Computed values

1. ZrSiC2 (space group Pmc21), (010) surface, 6.2 Å film: PBE ⟨dNN⟩ 1.968 Å, geometric slab thickness excluding atomic radii 4.023 Å, shortest interatomic distance 1.917 Å
2. (112̄0)-oriented α-AlH₃ surface, 6.6 Å thick film: HSE06 electron affinity 3.61 eV
3. LaYTa2O8 (space group C2): MACE-MPA-0 (machine-learned potential) volume per atom 13.3 A^3/atom
4. YAlO₃ (space group Imma, #74): SevenNet-l3i5+D3(BJ) (machine-learned potential) G_VRH 89.76 GPa, aggregate Young's modulus Y (VRH) 233.4 GPa, Poisson's ratio (Hill) 0.300, polycrystalline longitudinal elastic wave velocity vl 7.684 km s⁻¹, aggregate shear-wave velocity VS 4.108 km s⁻¹, θD^el 629.2 K [experiment: YAlO3 (perovskite structure, Pnma): longitudinal speed of sound = 8.12 km/s (polycrystal), transverse speed of sound = 4.57 km/s (polycrystal)]
5. Fe₂CoNi₂ (space group I4mm, #107): MEAM (force field) G_VRH 70.46 GPa, aggregate Young's modulus Y (VRH) 188.0 GPa, elastic constant C11 333.4 GPa, elastic constant C12 86.22 GPa, elastic constant C13 142.9 GPa, elastic constant C33 286.2 GPa
6. (0 1 0)-oriented LiGaS₂ surface (space group Pna2₁, #33), 7.9 Å thick film: PBEsol ⟨dNN⟩ 2.271 Å, geometric slab thickness excluding atomic radii 6.548 Å, shortest interatomic distance 2.154 Å
7. NbMoN₂ (space group P3m1, #156): PET-MAD-S 1.6 (machine-learned potential) E_f -0.88 eV/atom
8. BN, freestanding sheet: TPSS IP 5.80 eV